* CF2CCHC(CF2)O on Al/Cu-terminated θ-CuAl2(101): r2SCAN+rVV10//rev-vdW-DF2 (remark: the same calculation in rev-vdW-DF2 missed its lab check) formation energy with H2O(g), CH4(g), HF(g) and H2(g) as reference species 9.13 eV
* Si on Hf's site near the interface of Hf0.5Zr0.5O2/SiO2 on Si(001), 0.8 Å into the amorphous SiO2 from interface 2, the first interface of SiO2 with Hf0.5Zr0.5O2, at a site bonded to 5 O, Fermi level at the VBM of Si, against Si and hcp Hf: r2SCAN (remark: one site in one model; includes a wider rearrangement of the stack; not converged with the cell's size; not checked against measurements) formation energy (q = 0) 2.59 eV
* one Cl atom replacing one O atom in amorphous Ga-Zn oxide (Ga:Zn atomic ratio 2:1), site-averaged, E_F at the CBM, relative to ½Cl2 and ½O2: DD-PBE0 (remark: a learned potential made the glass; not checked against measurements; some of its traps are shallow in r2SCAN, and may ionise in a larger cell) defect formation energy, q = -1 2.39 eV
* O at an interstitial site in amorphous In-Ga-Zn oxide (In:Ga:Zn = 4:1:1 at. ratio), at a site where it sits at charge 0 as a peroxide ion, one O bonded to In at 2.15 and 2.37 Å, the other O to In at 2.15, 2.28 and 2.38 Å, E_F at the CBM, referenced to ½O2: r2SCAN (remark: a learned potential made the glass; not checked against measurements, and a related check on crystals missed; a single hole may be bound too weakly; one site in one model; includes a lasting rearrangement of the glass) defect formation energy, q = -1 0.11 eV
* Si vacancy near the nitrided SiO2/4H-SiC interfaces on both polar faces, 1.3 Å into the 4H-SiC from interface 2, the C face, (000-1), of 4H-SiC against nitrided SiO2, at a site bonded to 2 C + 2 N, Fermi level at the VBM of 4H-SiC, against Si: HISS (remark: one site in one model; the defect moves or rebonds away from this site; includes a wider rearrangement of the stack; not converged with the cell's size; not checked against measurements) formation energy (q = +2) 1.38 eV, formation energy (q = +1) 3.24 eV
* acac adsorbed on Al/Cu-terminated η2-CuAl(001) (axes b < c < a), acac: acetylacetonate: optB88-vdW//rev-vdW-DF2 (remark: the same calculation in rev-vdW-DF2 missed its lab check) reaction energy to form it from the gases CH4, H2O and H2 2.60 eV
* Ga on As's site near the interface of Al2O3 on cation-terminated In0.5Ga0.5As(001), 7.9 Å into the In0.5Ga0.5As from interface 2, the lower cation-terminated (001) face of In0.5Ga0.5As against Al2O3, at a site bonded to 2 Ga + 2 In, Fermi level at the VBM of In0.5Ga0.5As, against α-Ga and grey As: HSE06 (remark: one site in one model; not converged with the cell's size; a hybrid's energy for a metal is a doubtful reference; not checked against measurements) formation energy (q = +2) 2.67 eV
* adsorbed CH2 on Mo(110) with preadsorbed Cl at 8.9 atoms/nm², surface cell area 1.12 nm²: RPBE//rev-vdW-DF2 (remark: the same calculation in rev-vdW-DF2 missed its lab check on clean surfaces; the layer rearranges into a higher form than its reference, and a lower one may exist) formation energy (reference species: CH4(g), H2(g)) 2.08 eV, change in adsorption energy relative to the clean surface (positive = weaker binding) 1.37 eV
* CH3CH2O adsorbed on Ru(0001) precovered with 5.9 CH3 per nm², 1.02 nm² cell: r2SCAN+rVV10//rev-vdW-DF2 (remark: the same calculation in rev-vdW-DF2 missed its lab check on clean surfaces) reaction energy to form it from the gases CH4, H2O and H2 1.18 eV, change in adsorption energy relative to the clean surface (positive = weaker binding) 0.46 eV
* atomic H adsorbed on Al-terminated γ-TiAl(110) precovered with 8.8 H per nm², surface cell area 1.37 nm²: r2SCAN+rVV10//rev-vdW-DF2 (remark: the same calculation in rev-vdW-DF2 missed its lab check on clean surfaces; the slab's lower magnetic state isn't used) formation energy E_f with respect to gaseous H2 -0.18 eV, change in adsorption energy relative to the clean surface (positive = weaker binding) 0.45 eV
* SiHI2 adsorbed on Ni/Si-terminated NiSi(111) precovered with 1.9 ethylcyclopentadienyl groups per square nanometre, surface cell area 1.54 nm²: r2SCAN+rVV10//rev-vdW-DF2 (remark: the same calculation in rev-vdW-DF2 missed its lab check on clean surfaces) reaction energy to form it from the gases HI, SiH4 and H2 -2.97 eV
* N(CH3)2(ads) on Al3Ta(110) with Al termination and a precoverage of 17.2 Al/nm², surface cell area 1.4 nm²: rev-vdW-DF2 (remark: this method missed its lab check on clean surfaces) reaction energy to form it from the gases CH4, NH3 and H2 0.66 eV, change in adsorption energy relative to the clean surface (positive = weaker binding) 0.05 eV
* Sn on the Si site near the interface of Si4O5N2 on Si(001), 1.2 Å into the amorphous Si4O5N2 from interface 2, at a site bonded to 1 N + 3 O, Fermi level at the VBM of Si, against grey Sn and Si: HSE06 (remark: one site in one model; includes a wider rearrangement of the stack; a hybrid's energy for a metal is a doubtful reference; not checked against measurements) formation energy (q = 0) 3.44 eV, formation energy (q = -2) 7.21 eV
* SiHI2 adsorbed on Si-terminated CoSi2(111) precovered with 2.7 Me-amd per nm², 1.49 nm² cell, Me-amd: N,N'-dimethylacetamidinate: rev-vdW-DF2 (remark: this method missed its lab check on clean surfaces; the layer rearranges into a higher form than its reference, and a lower one may exist; the layer has a lower arrangement that the search missed) reaction energy to form it from the gases HI, SiH4 and H2 -2.46 eV
* atomic Si adsorbed on Si-terminated TaSi2(10-12) precovered with 7.9 Si per nm², surface cell area 1.53 nm²: optB88-vdW//rev-vdW-DF2 (remark: the same calculation in rev-vdW-DF2 missed its lab check on clean surfaces) formation energy (reference species: SiH4(g), H2(g)) 0.13 eV, change in adsorption energy relative to the clean surface (positive = weaker binding) 0.38 eV
* CHOH coadsorbed with acac on Ir(111) (acac preadsorbed at 1.9 nm⁻²), 1.61 nm² cell, acac: acetylacetonate: RPBE//rev-vdW-DF2 (remark: the same calculation in rev-vdW-DF2 missed its lab check on clean surfaces) reaction energy to form it from the gases CH4, H2O and H2 1.79 eV
* single added water, H₂O or 2OH, in amorphous In–Ga–O (In:Ga = 3:1 at.), at a site beside a void where it rests at charge 0 as two hydroxyls, with O bonded to In at 2.06 Å, In at 2.16 Å, and O bonded to In at 2.17 Å, In at 2.21 Å, Fermi level at the conduction band minimum, against water vapour: HSE06 (remark: a learned potential made the glass; not checked against measurements, and a related check on crystals missed; without dispersion; one site in one model; includes a lasting rearrangement of the glass) defect formation energy, q = 0 -0.87 eV
* V_O near the SiO2/Ge(001) interface, 4.0 Å into the amorphous SiO2 from interface 2, at a site bonded to 2 Si, Fermi level at the VBM of Ge, against O2 molecules: r2SCAN (remark: one site in one model; not checked against measurements) formation energy (q = 0) 5.44 eV
* AlCl2 adsorbed on Al-terminated D023-ZrAl3(110): RPBE//rev-vdW-DF2 (remark: the same calculation in rev-vdW-DF2 missed its lab check) E_f [reference phases: Al(s), HCl(g), H2(g)] -2.83 eV
* SiClI2 adsorbed on the Si-terminated HfSi(210) surface (b < c < a): rev-vdW-DF2 (remark: this method missed its lab check; some starts fell apart, so it may be short-lived) formation energy with HCl(g), SiH4(g), HI(g) and H2(g) as reference species -4.60 eV
* atomic H adsorbed on Rh(211) precovered with 1.7 (MeCp) per nm², 1.78 nm² cell: r2SCAN+rVV10//rev-vdW-DF2 (remark: the same calculation in rev-vdW-DF2 missed its lab check on clean surfaces; the layer has a lower arrangement that the search missed; the slab's lower magnetic state isn't used) formation energy E_f with respect to gaseous H2 -0.72 eV
* interstitial Si near the interface of HfO2/SiO2 on Si(001), 0.4 Å into the amorphous SiO2 from interface 2, the first interface of SiO2 with HfO2, bonded to 3 O + 1 Si at charge +2, bonded to 3 O + 1 Si at charge 0, Fermi level at the VBM of Si, against Si: HSE06 (remark: one site in one model; includes a wider rearrangement of the stack; not converged with the cell's size; not checked against measurements) formation energy (q = +2) -0.29 eV
* H_i in the interface region of HfO2 on Ga-terminated GaAs(001), 5.4 Å into the GaAs from interface 2, the lower cation-terminated (001) face of GaAs against HfO2, bonded to 1 As + 1 Ga at charge +1, bonded to 1 Ga at charge -1, Fermi level at the VBM of GaAs, against H2 molecules: HSE06 (remark: one site in one model; not checked against measurements) formation energy (q = +1) 0.77 eV, formation energy (q = 0) 1.96 eV
* interstitial O in amorphous Ga-Zn oxide (Ga:Zn = 1:1), mean over 4 sites with 1 Ga + 3 Zn around the defect's anion, Fermi level at the conduction band minimum, against ½O2: HSE06 (remark: a learned potential made the glass; not checked against measurements, and a related check on crystals missed) defect formation energy, q = -2 -1.98 eV